| formula | space group | case | theory | remark | defect formation enthalpy ΔHf [eV] |
|---|---|---|---|---|---|
| ordered Ga0.75Al0.25P0.625Sb0.375 | R3m, rhombohedral | neutral Ga-on-Al antisite defect (site 2 of 2), 48-atom cell, from the pure elements | r2SCAN+D4+SOC | doubtful: it includes the strain energy of another functional's geometry | 0.10 |
| CeSrN2 | R-3m, rhombohedral | neutral interstitial H, 28-atom cell, from the pure elements | GAM | doubtful: it includes the strain energy of another functional's geometry | 0.11 |
| AlIn2N3 | P63mc, hexagonal | neutral Al-on-In antisite defect (site 1 of 2), 48-atom cell, from the pure elements | r2SCAN+D3(BJ)-ATM | - | -3.04 |
| Ti4SiN2 | Cmcm | neutral Ti-on-Si antisite, 42-atom cell, from the pure elements | vdW-DF-cx | doubtful: it includes the strain energy of another functional's geometry | 3.08 |
| UFe8Al4 | C2/m | neutral U-on-Fe antisite (site 2 of 2), 26-atom cell, from the pure elements | GGA-PBEsol | doubtful | -1.41 |
| Nb2Ta6CN3 | P2/m, monoclinic | neutral vacant Ta site (site 2 of 3), 24-atom cell, from the pure elements | r2SCAN+D3(BJ)-ATM | - | 2.74 |
| V3P | I-4, tetragonal | neutral interstitial C, 32-atom cell, from the pure elements | r²SCAN | - | 1.00 |
| Al3CaGe | P1, triclinic | neutral Al-on-Ge antisite defect, 25-atom cell, from the pure elements | MS-B86bl | doubtful: it includes the strain energy of another functional's geometry | 0.28 |
| Sn2AuPd3Sb6 | R-3, rhombohedral | neutral Pd-on-Sn antisite defect, 24-atom cell, from the pure elements | SevenNet-0 (machine-learned potential) | - | 0.26 |
| SnPbZn2Rb4 | Amm2, orthorhombic | neutral vacant Rb site (site 1 of 2), 32-atom cell, from the pure elements | MACE-MPA-0 (machine-learned potential) | - | 0.52 |
| ordered Mg0.25Zn0.75Se0.25Te0.75 | Cm, monoclinic | neutral Se-on-Te antisite defect (next to 2 Mg and 2 Zn), 32-atom cell, from the pure elements | DFT-LDA | doubtful: it includes the strain energy of another functional's geometry | -0.59 |
| Al5Ga2Sb7 | I-4m2, tetragonal | neutral vacant Sb site (site 4 of 4), 28-atom cell, from the pure elements | GGA-PBEsol | - | 2.87 |
| Ni3PdSr2As4 | P-4m2, tetragonal | neutral As self-interstitial, 30-atom cell, from the pure elements | GGA-PBEsol | - | 1.91 |
| IrMgRbCl6 | P312, trigonal | neutral Mg self-interstitial, 27-atom cell, from the pure elements | GGA-PBEsol | - | -0.58 |
| Al3Ga4ZnSr2 | P-4m2, tetragonal | neutral vacant Al site (5-fold site), 30-atom cell, from the pure elements | HSE | doubtful: it includes the strain energy of another functional's geometry | 1.02 |
| Ta5CN4 | P-6m2, hexagonal | neutral vacant C site, 40-atom cell, from the pure elements | HSE | doubtful: it includes the strain energy of another functional's geometry | 2.02 |
| Mo8VNbSi6 | C2, monoclinic | neutral Nb-on-Mo antisite defect, 32-atom cell, from the pure elements | r²SCAN | - | -0.49 |
| MoNbSe4 | R3m, rhombohedral | neutral Nb self-interstitial, 24-atom cell, from the pure elements | rev-vdW-DF2 | doubtful: it includes the strain energy of another functional's geometry | 0.84 |
| LaBaNO | Pmc21, orthorhombic | neutral vacant N site, 32-atom cell, from the pure elements | vdW-DF-C09 | doubtful: it includes the strain energy of another functional's geometry | 3.36 |
| Bi2Sb4SeTe8 | P3m1, trigonal | neutral Sb-on-Te antisite defect (site 3 of 8), 45-atom cell, from the pure elements | HSE06+D3(BJ) | doubtful: it includes the strain energy of another functional's geometry | 1.25 |
| Zn5SSe3Te | Cm | neutral Te-on-Se antisite (site 2 of 3), 30-atom cell, from the pure elements | HSE | doubtful: it includes the strain energy of another functional's geometry | 0.75 |
| Sc2PdCu | P4/mmm | neutral Sc vacancy, 32-atom cell, from the pure elements | r²SCAN | - | 2.35 |
| Al2Y6N | Fm-3m, cubic | neutral interstitial H, 36-atom cell, from the pure elements | r2SCAN+D3(BJ) | - | -0.95 |
| In4YLa3 | P4/mmm, tetragonal | neutral In-on-La antisite defect (8-fold site), 32-atom cell, from the pure elements | GGA-PBEsol | - | 0.76 |
| Bi2PtSr6 | P-62m, hexagonal | neutral Pt-on-Bi antisite defect, 27-atom cell, from the pure elements | HSE | doubtful: it includes the strain energy of another functional's geometry | 0.97 |
| AuPt2Ba6 | P-31m, trigonal | neutral vacant Ba site, 27-atom cell, from the pure elements | PET-OMat-S (machine-learned potential) | - | 1.82 |
| MoZr2Ge6 | C222, orthorhombic | neutral Mo-on-Zr antisite defect, 36-atom cell, from the pure elements | GGA-PBEsol | - | 1.49 |
| TiTaCo4Pt2 | Pmm2 | neutral Co vacancy (site 1 of 4), 32-atom cell, from the pure elements | r²SCAN | doubtful | 1.70 |
| Ca2Cu4PtGe3 | P-4m2 | neutral Pt-on-Ge antisite (4-fold site), 30-atom cell, from the pure elements | PET-OMAD-S (machine-learned potential) | - | -0.21 |
| MoZr2HfN4 | P3m1, trigonal | neutral Zr-on-Hf antisite defect, 32-atom cell, from the pure elements | GGA-PBEsol | - | -0.13 |
| TiNbPdZn | P4mm | neutral Pd vacancy, 32-atom cell, from the pure elements | r2SCAN+D3(BJ) | - | 2.49 |
| Zn2SeTe | Cm | neutral Se vacancy (site 1 of 3), 36-atom cell, from the pure elements | PBEsol+D3(BJ) | doubtful: it includes the strain energy of another functional's geometry | 3.61 |